Calculated properties

| compound | system | method | remark | result |
|---|---|---|---|---|
| gaseous TiCp(OH)3 | name: (cyclopentadienyl)trihydroxotitanium | G0W0@ωB97X-D3(BJ)//ωB97X-D3(BJ) | not checked against measurements | ionization energy of occupied level 13, counted from the highest, degenerate levels grouped 22.9 eV; ionization energy of occupied level 14, counted from the highest, degenerate levels grouped 27.4 eV; ionization energy of occupied level 15, counted from the highest, degenerate levels grouped 29.5 eV |
| reaction AlH(CH3)2* → AlH(CH3)* + CH3* on Al/Cu-terminated η2-CuAl(001) (axes b < c < a) | - | RPBE//rev-vdW-DF2 | this method puts whole depositions too far uphill | ΔE_r (each adsorbed species calculated separately) -0.43 eV |